compound  system  method  remark  core-level Mo 3d5/2 binding energy (from the Fermi level, calibrated to one measured line) [eV]  core-level Mo 3d5/2 binding-energy shift (relative to the substrate's own line) [eV]
clean (110) surface of molybdenum  surface Mo atom (bonded to 10 Mo, and to 2 F of the adsorbate; 0.1 Å above the adsorbate-free surface's top heavy atom) beside reacted hexafluorobutadiene (split into C4F4 (on Mo) and 2 × F (on Mo)), coverage 0.89 per nm²  PBEsol ΔSCF on r2SCAN+rVV10 geometries  its lab check passed, but had no case like this; other products may be lower  228.05  0.15